Calculated properties

Q: What does GGA-PBEsol give for tetragonal TiRh5Zn2 (space group I4/mmm)?
A: The lowest Γ-point phonon frequency excluding acoustic modes (imaginary reported as negative) is 133.5 cm⁻¹.

Q: What does GGA-PBEsol give for TiCoNi2Si2 (space group P21/m)?
A: The lowest Γ-point phonon frequency excluding acoustic modes (imaginary reported as negative) is 127.3 cm⁻¹.

Q: What does MACE-MPA-0 (machine-learned potential) give for monoclinic Cr2MnZnF8 (space group C2/m) (remark: not the ground state)?
A: The lowest Γ-point phonon frequency excluding acoustic modes (imaginary reported as negative) is 86.94 cm⁻¹.

Task: estimate the GGA-PBEsol result for tetragonal Mg2RhAu (space group P4/mmm).
Answer: lowest Γ-point phonon frequency excluding acoustic modes (imaginary reported as negative) 111.8 cm⁻¹

Task: estimate the GGA-PBEsol result for orthorhombic ZrNiSi2 (space group Cmcm).
Answer: lowest Γ-point phonon frequency excluding acoustic modes (imaginary reported as negative) 117.8 cm⁻¹

Q: What does PET-OMat-S (machine-learned potential) give for monoclinic Ga2V2O7 (space group C2/m)?
A: The lowest Γ-point phonon frequency excluding acoustic modes (imaginary reported as negative) is 62.20 cm⁻¹.

Q: What does SevenNet-l3i5 (machine-learned potential) give for RuPtNi2Al4 (space group P4mm)?
A: The lowest Γ-point phonon frequency excluding acoustic modes (imaginary reported as negative) is 52.52 cm⁻¹.

Q: What does PET-OMAD-S (machine-learned potential) give for hexagonal HfCuZn (space group P-62m)?
A: The lowest Γ-point phonon frequency excluding acoustic modes (imaginary reported as negative) is 97.81 cm⁻¹.

Task: estimate the GGA-PBEsol result for trigonal Ta3TiC2Sn2 (space group P3m1).
Answer: lowest Γ-point phonon frequency excluding acoustic modes (imaginary reported as negative) 60.93 cm⁻¹

Task: estimate the rVV10 result for monoclinic HfTa2Te6 (space group C2/m).
Answer: lowest Γ-point phonon frequency excluding acoustic modes (imaginary reported as negative) 25.64 cm⁻¹

Task: estimate the rVV10 result for Al3B5N5P3 (space group Cm).
Answer: lowest Γ-point phonon frequency excluding acoustic modes (imaginary reported as negative) 81.69 cm⁻¹

Q: What does PET-OMat-S (machine-learned potential) give for Zr4N3 (space group I4/mmm)?
A: The lowest Γ-point phonon frequency excluding acoustic modes (imaginary reported as negative) is 177.6 cm⁻¹.

Task: estimate the GGA-PBEsol result for trigonal SrMg2P2O8 (space group P-3).
Answer: lowest Γ-point phonon frequency excluding acoustic modes (imaginary reported as negative) 70.46 cm⁻¹

Task: estimate the MACE-MPA-0 (machine-learned potential) result for tetragonal Sc2PdAu (space group P4/mmm).
Answer: lowest Γ-point phonon frequency excluding acoustic modes (imaginary reported as negative) 64.67 cm⁻¹

Q: What does GGA-PBEsol give for cubic Cs2NaTiCl6 (space group Fm-3m)?
A: The lowest Γ-point phonon frequency excluding acoustic modes (imaginary reported as negative) is 47.03 cm⁻¹.

Q: What does GGA-PBEsol give for tetragonal Mg2Y3In (space group P4/mmm)?
A: The lowest Γ-point phonon frequency excluding acoustic modes (imaginary reported as negative) is 80.53 cm⁻¹.

Task: estimate the MACE-MPA-0 (machine-learned potential) result for hexagonal Ta2Fe3Co (space group P6_3/mmc).
Answer: lowest Γ-point phonon frequency excluding acoustic modes (imaginary reported as negative) 59.40 cm⁻¹

Q: What does MACE-MPA-0 (machine-learned potential) give for BaAgI3 (space group C2/m)?
A: The lowest Γ-point phonon frequency excluding acoustic modes (imaginary reported as negative) is 16.35 cm⁻¹.

Task: estimate the GGA-PBEsol result for tetragonal MgTa4Rh5 (space group P4/mmm).
Answer: lowest Γ-point phonon frequency excluding acoustic modes (imaginary reported as negative) 46.07 cm⁻¹

Task: estimate the PET-OMAD-S (machine-learned potential) result for tetragonal TiTaNb (space group I4mm).
Answer: lowest Γ-point phonon frequency excluding acoustic modes (imaginary reported as negative) 148.1 cm⁻¹

Task: estimate the PET-OMat-S+D3(BJ) (machine-learned potential) result for Sr2SeBr2 (space group R-3m).
Answer: lowest Γ-point phonon frequency excluding acoustic modes (imaginary reported as negative) 57.08 cm⁻¹

Task: estimate the PET-OMat-S (machine-learned potential) result for orthorhombic Sc6NiZn5 (space group Cmmm).
Answer: lowest Γ-point phonon frequency excluding acoustic modes (imaginary reported as negative) 61.01 cm⁻¹

Task: estimate the GGA-PBEsol result for monoclinic PtPd4Bi (space group C2/m).
Answer: lowest Γ-point phonon frequency excluding acoustic modes (imaginary reported as negative) 63.77 cm⁻¹

Task: estimate the PET-OMAD-S (machine-learned potential) result for tetragonal Ag2CuInSe4 (space group I-42m).
Answer: lowest Γ-point phonon frequency excluding acoustic modes (imaginary reported as negative) 44.68 cm⁻¹